Computed values

compound & case & method & remark & d(Ru–H) [angstrom] & d_min(Ru–Ru) [angstrom] & Ru-Ru bond length (max) [angstrom] \\
\hline
Ru(0001), with a quarter layer of O in hcp hollows (2×2) & surface Ru atom (bonded to H and 9 Ru; 1.2 Å below the adsorbate-free surface's top heavy atom; one of 2 alike) beside reacted SiH3(NMe2) (split into C2H7NSi (on Ru) and 2 × H (on Ru)), coverage 0.99 per nm² & r2SCAN+rVV10 & other products may be lower & 1.88 & 2.56 & 2.72 \\